Calculated properties

compound  symmetry  case  functional  remark  result
ZnSnAsSb  R3m, rhombohedral  uniaxial ε_[11̄00] = +2%, ε_⊥ = 0  PET-OMAD-S (machine-learned potential)  -  energy relative to the unstrained cell 2.995 meV/atom; uniaxial stress, positive in tension 1.696 GPa
HfZnO3  R32  +0.75% uniaxial strain along [0001]  SevenNet-l3i5 (machine-learned potential)  -  energy relative to the unstrained cell 0.325 meV/atom; uniaxial stress, positive in tension 1.159 GPa
TaMo₃S₅Se₃  P3m1, trigonal  biaxially strained by +3% in the (0001) plane  PET-OMat-S+D3(BJ) (machine-learned potential)  -  energy relative to the unstrained cell 24.85 meV/atom; mean in-plane stress, positive in tension 6.867 GPa
Cu₂InGaSe₄  I4̄, tetragonal  biaxially strained by -3% in the (001) plane  PBE  -  energy relative to the unstrained cell 9.710 meV/atom; mean in-plane stress, positive in tension -2.159 GPa
Ge2SiN4  I-42d  -1.5% biaxial strain in the (100) plane  LDA  -  energy relative to the unstrained cell 4.416 meV/atom; mean in-plane stress, positive in tension -4.497 GPa
Ba10N5ClBr4  R-3m  +0.75% uniaxial strain along [11-20]  PET-OMAD-S (machine-learned potential)  -  energy relative to the unstrained cell 0.195 meV/atom; uniaxial stress, positive in tension 0.301 GPa
Ru₉Pt  P6̄m2, hexagonal  (101̄0)-plane biaxial strain: -1.5%, cell clamped out of plane  r2SCAN  doubtful  energy relative to the unstrained cell 15.86 meV/atom
LiCu3  I4/mmm  -1.5% biaxial strain in the (110) plane  PET-MAD-S 1.6 (machine-learned potential)  -  energy relative to the unstrained cell 3.127 meV/atom; mean in-plane stress, positive in tension -2.941 GPa